DFT results

At the DFT (PBE) level, CuSnZn₂O₄ [C2/m] (-0.75% biaxial strain in the (001) plane) shows a cell volume per atom of 13.2 Å^3/atom.

At the SevenNet-0+D3(BJ) (machine-learned potential) level, tungsten sulfoselenide [P6̄m2] (-0.75% uniaxial strain along [11-20]) shows a cell volume per atom of 18.8 Å^3/atom.